a single B atom inserted into amorphous TaN (in one cell, at the highest saddle of the easiest endless path, with nearby atoms N 2.02, N 2.09, Ta 2.14, Ta 2.20, Ta 2.21, Ta 2.36, Ta 2.43 Å away, without zero-point energy) was studied in r2SCAN (remark: not checked against measurements; a most stable site has a host atom moved to another place, and a lower one may have been missed; for H in metallic glasses such barriers are mostly above the measured ones; a learned potential made the glass), where its E_a for diffusion equals 2.90 eV. a single F atom inserted into amorphous Ta75Si25 (one cell, maximum saddle on the easiest long-range path, surrounding Ta at 2.14, 2.17, 2.29, 2.31 Å, zero-point energy excluded) was studied in RPBE on rescaled r²SCAN geometries (remark: not checked against measurements; a most stable site has a host atom moved to another place, and a lower one may have been missed; for H in metallic glasses such barriers are mostly above the measured ones; a learned potential made the glass), where its E_a for diffusion equals 1.48 eV. a single He atom inserted into amorphous Ru50Ta50 (no ZPVE, mean of per-cell values) was studied in RPBE on rescaled r²SCAN geometries (remark: not checked against measurements; a site's energy may be too low, if the glass itself settled; for H in metallic glasses such barriers are mostly above the measured ones; a learned potential made the glass), where its E_a for diffusion equals 1.40 eV. a single N atom inserted into amorphous Ti35Si22N43 (one cell, highest-energy saddle of the lowest-barrier percolating path, nearby atoms: Si 1.71 Å, Ti 1.92 Å, Ti 2.15 Å, ZPE omitted) was studied in RPBE on rescaled r²SCAN geometries (remark: not checked against measurements; a most stable site has a host atom moved to another place, and a lower one may have been missed; exchange with the host's own atoms wasn't searched, and may be easier; for H in metallic glasses such barriers are mostly above the measured ones; a learned potential made the glass), where its E_a for diffusion equals 2.84 eV.